Calculated properties

At the PBEsol level, the band of the rock of CH3 bonded to Si (mixed with the symmetric Si-C stretch of CH3 bonded to Si; Si-O stretch of O bonded to C and Si; the 2nd highest in wavenumber of 3 such; 2 modes per cell) at the reacting site after the step O-H* + SiMe3(OMe) → O-SiMe2(OMe)* + CH4 on alpha-cristobalite SiO2 (101) surface carrying 4.9 × 10¹⁴ single silanols/cm² (simulation cell of 1.6 nm²) (remark: such values missed their lab check in r2SCAN+rVV10; the product may have lower forms) shows a harmonic freq. (intensity-weighted avg.) of 707 cm-1.

According to PBEsol on HSE06 geometries, the Be-Fe pair (Be(i)–Fe(Ga)) in GaN (gallium nitride) (charge +2, spin 5/2, about Cs symmetry, nucleus: Fe with 4 N at 1.95 to 2.10 Å, part of the defect and with the most spin) (remark: transition-metal guests' couplings missed their lab check; the orbital term is left out, and may be large) has an isotropic hyperfine constant a of iron-57 of -10.5 MHz and a ⁵⁷Fe dipolar hyperfine parameter A_dip (A∥ = A_iso + 2A_dip) of -0.15 MHz.

According to HSE06 on r²SCAN geometries, an O atom (bonded to 1 In, 1 Ga and 1 Zn; 3.76 Å from the defect) at an O vacancy (charge +2; the missing O was bonded to 2 In, 1 Ga and 1 Zn; nearest metals Zn at 2.2 Å, Ga at 2.3 Å, In at 2.5 Å, In at 2.5 Å and Ga at 3.2 Å) in amorphous indium gallium zinc oxide with an atomic ratio of In:Ga:Zn = 4:1:1 (remark: such values missed their lab check; a learned potential made the glass; includes a lasting rearrangement of the glass) has a ¹⁷O quadrupole coupling constant (C_Q) of 5.43 MHz.

According to harmonic transition-state theory on optB88-vdW//rev-vdW-DF2, decomposition of Si3H8* to SiH3SiH2* + SiH3* on t-WSi2(112) with Si termination and a precoverage of 9.6 CO/nm² (A = 1.24 nm²) (remark: the same calculation in rev-vdW-DF2 missed its lab check on clean surfaces' barriers; the layer has a lower arrangement that the search missed; the surface itself rearranges; counts from the reactant's rearranged layer; the search may have missed a lower arrangement of the layer; may include a further rebuilding of the surface; the layer is metastable; a lower path may have been missed; no saddle, and the path may rise further) has a decadic logarithm of the reactive sticking coefficient at 300 °C in the absence of blocking by the layer of -22.5.